Task: estimate the r2SCAN+rVV10 result for a ferroelectric Pca2_1 Hf0.5Zr0.5O2(001) film sandwiched between Ti-terminated TiN(111) electrodes under short-circuit conditions (8 cation planes thick, ordered alloy, rock-salt TiN strained to fit the film, abrupt single-domain model, polarization counted from cubic fluorite, with Ti in place of all the outermost cations at its top interface, polarized toward the top interface) (remark: not checked against measurements; sensitive to spin; the film became distorted at an interface).
Answer: electric displacement field in the film's middle 51.1 μC/cm²

Q: What does RPBE//rev-vdW-DF2 give for the H-transfer step from adsorbed Ru(CH2CHCH2) to the Ru(0001) surface, Ru(CH2CHCH2)* → Ru(CH2CHCH)* + H*?
A: The activation barrier from the adsorbed reactant is 0.88 eV.

Task: estimate the HSE06 on r2SCAN+rVV10 geometries result for rutile TiO2 with 2 B_Ti and 1 V_O per 8-f.u. cell (lowest in energy of the arrangements tried, cell shape and volume relaxed, space group P1) (remark: not checked against measurements; the rutile cell is probably only metastable).
Answer: calculated band gap 3.95 eV

Q: What does scalar-relativistic r2SCAN give for an isolated neutral S–Kr atom pair (unrestricted formalism, lowest electronic state obtained)?
A: The expectation value of S² (0.2 Å apart) is 2.00, the expectation value of S² (0.25 Å apart) is 2.00, the expectation value of S² (0.3 Å apart) is 2.00, the expectation value of S² (0.35 Å apart) is 2.00, the expectation value of S² (0.4 Å apart) is 2.00 and the expectation value of S² (0.45 Å apart) is 2.00.

Task: estimate the transition-state theory on rev-vdW-DF2//r2SCAN+rVV10 result for the reaction Mo(PhEt)2 → C16H19Mo* + H* (by C-H scission; Mo(PhEt)2 = bis(ethylbenzene)molybdenum) at a full inhibitor layer of aniline (bound by aniline → C6H6N* + ½ H2; 2.0 per nm²) on clean W(110) surface (supercell area 1.48 nm², p_gas = 10 Pa) (remark: not checked against measurements; a structure isn't fully relaxed; with estimated vibrations).
Answer: log10 of the reaction probability per collision (250 °C) 0.0

Task: estimate the RPBE on rescaled r2SCAN geometries result for MoSi2 (molybdenum disilicide) (I4/mmm) (remark: not checked against measurements).
Answer: bulk ballistic conductance per area at 300 K (along [1-1-1]) 0.145 ×10¹⁵ S/m²

Task: estimate the r2SCAN result for Ge on N's site in beta-Si3N4 (P63/m) (charge +1, on the N site with 3 Si at 1.73 Å) (remark: such values missed their lab check).
Answer: initial-state N 1s binding-energy shift from the perfect crystal (one atom 2.2 Å from the defect's centre) 2.39 eV, initial-state N 1s binding-energy shift from the perfect crystal (mean over 3 atoms 2.9 Å from the defect's centre) 0.48 eV, initial-state N 1s binding-energy shift from the perfect crystal (mean over 3 atoms 3.0 Å from the defect's centre) 0.33 eV, initial-state N 1s binding-energy shift from the perfect crystal (one atom 3.1 Å from the defect's centre) 1.05 eV and initial-state N 1s binding-energy shift from the perfect crystal (one atom 3.2 Å from the defect's centre) 0.58 eV

Q: What does r2SCAN on r2SCAN+rVV10 geometries give for the reaction Sc-O + H2O → Sc-OH + H-O of one molecule with one Sc-O bond in Sc2O3 in the amorphous state (for a single typical 2.31 Å bond, target Sc 7-fold coordinated by O, leaving O 4-fold by Sc at 90°, 100° and 132° to the bond) (remark: not checked against measurements; a learned potential made the glass; other bonds change too; the search is unsure in glasses with a metal)?
A: The energy of the molecule beside the bond before it reacts (relative to the free gas and the empty glass) is 1.05 eV.

Q: What does r2SCAN on HSE06 geometries give for Cu on Ti's site in tetragonal SrTiO3 (I4/mcm) (charge -2, spin 1/2, about C1 symmetry, nucleus: Ti with 6 O at 1.86 to 2.06 Å, 3.84 Å from the atom with the most spin, mean of 2 alike) (remark: hardly checked against measurements for such a metal; some of the distortion may be the host's own; in a test radical the isotropic part was over 25% off the all-electron value)?
A: The isotropic ⁴⁷Ti hyperfine coupling a is -8.58 MHz and the axial ⁴⁷Ti hyperfine coupling b (A∥ = a + 2b) is -1.10 MHz.

Task: estimate the ωB97M-V//PBE0-D3(BJ) result for the gas-phase reaction CoCp2 + HF → CoCpF + CpH (remark: not checked against measurements; unsure, as CCSD(T) disagrees; a ground state's spin is unsure; the products need a change of spin; the barrier from the reactants' complex may be much higher).
Answer: activation enthalpy at 298 K (one step, from separated reactants) 85.1 kJ/mol, Gibbs energy of activation at 298 K and 1 bar (one step, from separated reactants) 122 kJ/mol, Gibbs energy of activation at 500 K and 1 bar (one step, from separated reactants) 149 kJ/mol and Gibbs energy of activation at 700 K and 1 bar (one step, from separated reactants) 175 kJ/mol

Task: estimate the r2SCAN+rVV10 on rescaled PBEsol geometries result for a kink in a close-packed, triangular-microfaceted step of type B bounding the (111) terrace of Cu (copper) (Fm-3m) (derived from the unreconstructed high-index (13 15 7) face with one kink every 8.8 Å and 7.3 Å wide terraces) (remark: this method missed its lab check; not converged with the slab's thickness or the k-mesh).
Answer: kink formation energy 152 meV, mean distance between thermal kinks (estimated at 25 °C for independent kinks) 46 nm, mean distance between thermal kinks (estimated at 200 °C for independent kinks) 5.5 nm and mean distance between thermal kinks (estimated at 400 °C for independent kinks) 2.0 nm

Q: What does scalar-relativistic CCSD(T) give for an isolated neutral O–As atom pair (most stable electronic state found, E = 0 for the dissociated atoms) (remark: not checked against measurements)?
A: The interaction energy (1 Å apart) is 33.62 eV, the interaction energy (1.1 Å apart) is 16.03 eV, the interaction energy (1.2 Å apart) is 5.826 eV, the interaction energy (1.3 Å apart) is 0.119 eV and the interaction energy (1.4 Å apart) is -2.881 eV.

Task: estimate the LAK on r2SCAN geometries result for an O atom (bonded to 1 In and 2 Ga; 3.11 Å from the defect) at interstitial H (charge -1; as a hydroxyl; nearest metals Ga at 2.5 Å, Ga at 2.6 Å, Zn at 2.6 Å, In at 2.7 Å and Ga at 2.8 Å) in non-crystalline InGaZnO4 formed by cooling at 270 kelvin per picosecond (remark: such values missed their lab check; a learned potential made the glass; it may ionize in a larger cell; metals trap two of the electrons, and in HSE06 such forms are almost never as stable as charge +1; includes a lasting rearrangement of the glass).
Answer: quadrupole coupling C_Q of ¹⁷O 4.22 MHz

Q: What does CCSD(T)//ωB97X-D3(BJ) give for the gas-phase EI fragmentation BClBr2 + e⁻ → [BBr2]⁺ + Cl + 2e⁻ (remark: not checked against measurements)?
A: The thermochemical threshold energy at 0 K is 12.11 eV.

Task: estimate the RPBE//rev-vdW-DF2 result for Al(CH3)Cl2(ads) on Al3Sc(111) with Al/Sc termination (remark: the same calculation in rev-vdW-DF2 missed its lab check).
Answer: adsorption energy (negative if bound) -0.78 eV and formation energy (against Al(s), CH4(g), HCl(g) and H2(g)) -2.20 eV

Q: What does ωB97M-V//PBE0-D3(BJ) give for the gas-phase reaction WCp2H2 + H2O → WCp2H(OH) + H2 (remark: not checked against measurements)?
A: The reaction enthalpy at 298 K is 33.0 kJ/mol, the Gibbs energy of reaction at 298 K and 1 bar is 42 kJ/mol, the Gibbs energy of reaction at 500 K and 1 bar is 47 kJ/mol and the Gibbs energy of reaction at 700 K and 1 bar is 51 kJ/mol.

Q: What does PBE0-D3(BJ) give for gaseous In(SiMe3)Cl2?
A: The In-Si distance (centre to ligand) is 2.579 Å, the In-Cl distance (centre to ligand) is 2.345 Å, the intrinsic atomic orbital charge on the central In is 0.70 e and the Bader charge on the central In is 1.03 e.

Q: What does CCSD(T)//ωB97X-D3(BJ) give for the gas-phase dissociative electron attachment e⁻ + 1,3-C4F6 → CF2CFCCF2⁻ + F (parent molecule: hexafluoro-1,3-butadiene) (remark: not checked against measurements)?
A: The thermochemical threshold energy at 0 K is 2.25 eV.

Task: estimate the ωB97X-V result for the transition state of the gas-phase addition RuO4 + BH3 → RuH(O)3(BH2O) (singlet path, step 2 of 2) (remark: spin-contaminated).
Answer: magnitude of the imaginary frequency 120 cm-1, Ru-B distance (additional bond between the two reactants) 2.43 Å, Ru-B Mayer bond order (additional bond between the two reactants) 0.21, total Hirshfeld charge on the first reactant's atoms 0.02 e and magnitude of the net spin population on the first reactant's atoms 0.07

Task: estimate the rev-vdW-DF2 result for the reaction RhCl3* + B* → RhCl2* + BCl* on Rh(111) (remark: this method missed its lab check).
Answer: activation barrier from the separately adsorbed reactants 0.43 eV

Task: estimate the PBEsol ΔSCF on r2SCAN+rVV10 geometries result for a Hf atom (in C6H15HfO3; bonded to 3 O, and to 2 O of the surface) of the adsorbed product of the step O-Hf(OiPr)3* + H2O → O-Hf(OH)(OiPr)2* + iPrOH (earlier: Hf(OiPr)4 monomer binds at O-H and loses OiPr as iPrOH) on SiO2(101) (α-cristobalite, single SiOH: 4.9 nm⁻²) (areal coverage of 0.61 per square nanometer) (remark: not checked against measurements; the product may have lower forms; less sure for a transition metal in a compound).
Answer: core-level Hf 4f7/2 binding-energy shift (relative to Hf bonded to 4 O in gaseous Hf(OiPr)4) 0.99 eV

Task: estimate the ωB97M-V//PBE0-D3(BJ) result for the gas-phase reaction SiMe3(NHEt) → SiMe3 + NHEt (remark: not checked against measurements).
Answer: bond dissociation enthalpy at 298 K 430.9 kJ/mol, Gibbs energy of reaction at 298 K and 1 bar 379 kJ/mol, Gibbs energy of reaction at 500 K and 1 bar 342 kJ/mol and Gibbs energy of reaction at 700 K and 1 bar 305 kJ/mol

Q: What does HSE06 on r2SCAN+rVV10 geometries give for rutile-structured TiO2 ((110) film strained 25% of the way to the lattice of SnO2, space group Imma) (remark: not checked against measurements; its symmetry isn't settled)?
A: The calculated band gap is 3.41 eV.

Task: estimate the PBE0-D3(BJ)//ωB97X-D3(BJ) result for HfCl4⁻ formation from gaseous HfCl4(NH3) by electron-induced dipolar dissociation with loss of NH3⁺ (remark: not checked against measurements).
Answer: thermochemical threshold energy at 0 K 9.85 eV

Q: What does PBEsol give for the band of the bend of SiH bonded to three Si (10 modes per cell) at the reacting site before the step Si-H* + Hf(NEtMe)4 → Si-Hf(NEtMe)3* + HNEtMe on H-passivated Si(111) surface with one H bonded to each top-layer Si (1.2 nm² per periodic cell)?
A: The harmonic wavenumber (intensity-weighted mean) is 591 cm-1.

Task: estimate the B3LYP-D4/C-PCM with 12 explicit outer waters result for the aqueous [Si(H3SiO4)(OH)3] complex (tetrahedral, singlet, ligand bound by 1 O, protonated at O ×3; ligand, in any protonation state: silicate) (remark: a structure keeps a stray imaginary mode).
Answer: mean bond length from Si to the ligand's O 1.628 Å, mean bond length from Si to hydroxide 1.633 Å, number of hydrogen bonds donated to the outer waters 6 and number of hydrogen bonds accepted from the outer waters 5

Task: estimate the TASK on r2SCAN geometries result for 4H-SiC (P63mc) with Sb on 1.56% of the C sites (7.6×10²⁰ cm⁻³) (periodic array of neutral dopants, site beside 4 Si (hexagonal), at the undoped r2SCAN lattice, site symmetry 3m, no spin-orbit coupling) (remark: not checked against measurements; another form is close in energy, and other methods may prefer it; the valence band edge is ill-defined).
Answer: shift on doping of the lowest level into which the valence band edge splits -0.205 eV, spectral weight of the lowest level into which the valence band edge splits 55 %, shift on doping of the second-lowest level into which the valence band edge splits 0.375 eV and spectral weight of the second-lowest level into which the valence band edge splits 41 %

Q: What does r2SCAN+rVV10 give for hydroxylated monoclinic HfO2(-111) with 2.3 terminal OH, 2.3 bridging OH and 2.3 H2O per nm², with BF3 adsorbed (molecular adsorbate, areal density 0.76 nm⁻²) (remark: a bond of the surface opens)?
A: The net Bader charge on the adsorbate is -0.02 e and the vacuum level shift on adsorption is 0.40 eV.

Q: What does transition-state theory on rev-vdW-DF2//r2SCAN+rVV10 give for the reaction MoO2Cl* + H2 → MoHO2* + HCl on hydroxylated monoclinic ZrO2(-111), with 4.5 bridging OH per nm², carrying the product of O-H* + MoO2Cl2 → O-MoO2Cl* + HCl (supercell area 1.33 nm², p_gas = 10 Pa) (remark: not checked against measurements; the precursor's own reaction is doubtful)?
A: The Arrhenius activation energy of the reaction from the adsorbed state (250 °C) is 1.66 eV, the log10 of the rate constant of the reaction from the adsorbed state in s⁻¹ (250 °C) is -4.3, the log10 of the reverse rate constant in s⁻¹ (250 °C) is 10.8 and the log10 of the reaction probability per collision (250 °C) is -17.7.

Task: estimate the r2SCAN result for an In atom (bonded to 5 O and 1 H; to 6 O without the defect; 1.95 Å from the defect) at interstitial H (charge -1; as H on metal; nearest metals Ga at 1.7 Å, In at 2.0 Å, Ga at 3.1 Å, Ga at 3.2 Å and Ga at 3.2 Å) in In-Ga-O in the amorphous phase (In:Ga at. ratio 1:5) (remark: such values missed their lab check, which had only other elements; a learned potential made the glass; usually not the lowest form at this charge; includes a lasting rearrangement of the glass).
Answer: quadrupole coupling C_Q of ¹¹⁵In -270 MHz and field-gradient asymmetry η 0.79

Q: What does rev-vdW-DF2 give for gaseous Mo(C5H4tBu)2H2 (from the crystal with space group P-1, 2 formula units per primitive cell)?
A: The dipole moment is 0.92 D and the mean Mo-C bond length is 2.296 Å.

Q: What does r2SCAN give for a Ga atom (neighbours O at 1.79, 1.85, 1.86 and 1.99 Å; nearest metal Zn at 2.88 Å; 2.07 Å from the defect) at an O vacancy (charge +2; the missing O was bonded to 1 In, 1 Ga and 1 Zn; nearest metals Ga at 2.1 Å, Zn at 2.1 Å, In at 2.3 Å, In at 3.7 Å and In at 3.8 Å) in amorphous 2:1:1 indium-gallium-zinc oxide (remark: not checked against measurements; a learned potential made the glass; without the cell's charged background, about 0.2 eV higher per unit of positive charge; with the core hole its sign may differ)?
A: The initial-state Ga 1s binding-energy shift (relative to its element's mean in the defect-free film) is 0.79 eV and the initial-state Ga 1s binding-energy shift (relative to the same atom without the defect) is 1.09 eV.